Compound, Symmetry, Theory, Formation energy from the elements [eV atom⁻¹]
Ga2CaS4, P2_1/c, DFT (r2SCAN), -1.3
HgRbCsCl4, P2_1/m, r2SCAN+rVV10, -1.7
Bi2Ba6AsN, P2_1/c, r2SCAN+rVV10, -1.1
GaCuNaF6, C2/c, r2SCAN+U, -2.6
VTi2Ba3O8, P-3m1, r2SCAN+U, -3.2
Au2PtIrLa4, P2/m, DFT (r2SCAN), -1.0
Ga2Ru3Sc, Cmmm, DFT (r2SCAN), -0.5
Th6BS5, C2/m, DFT (r2SCAN), -1.8
Mn2PbBr6, C2/m, r2SCAN+U+rVV10, -1.2
Mn2CaSbO4, C2/c, r2SCAN+U, -1.9
ordered ScMg0.25Zn0.75, R-3m, DFT (r2SCAN), -0.3
Zn2YGe, P4/mmm, DFT (r2SCAN), -0.4
ZnTl2RbBr5, I4/mcm, r2SCAN+rVV10, -1.2
Al4Y5La, P4/mmm, DFT (r2SCAN), -0.3
MgPd8In2, C2/m, DFT (r2SCAN), -0.5
CoGe2, C2/m, DFT (r2SCAN), 0.0